DFT results

Task: estimate the PBEsol result for interstitial H at the 1/2⟨111⟩ screw dislocation in Ta (space group Im-3m) (Burgers vector 1/2⟨111⟩, line along ⟨111⟩, one defect per 8.5 Å of line).
Answer: dNN(H) at the dislocation core 1.96 Å, Löwdin atomic charge of H at the dislocation core -0.10 e, distance r from the core center, most stable site 2.2 Å and ΔV/V (Voronoi) of its most favorable site in the clean core 1.6 %

Q: What does r2SCAN give for interstitial H at the Ga core of the perfect 60° dislocation in GaAs (space group F-43m) (Burgers vector 1/2⟨110⟩, line along ⟨110⟩, glide plane (111), core structure: glide set, with a 5/7 ring and a single period, one defect per 16.0 Å of line)?
A: The dNN(H) at the dislocation core, q = -1 is 1.67 Å, the Löwdin atomic charge of H at the dislocation core (defect charge state -1) is -0.10 e, the distance of the lowest-energy site from the dislocation core centre, charge state -1 is 0.7 Å and the ΔV/V (Voronoi) of its most favorable site in the clean core (q = -1) is 5.0 %.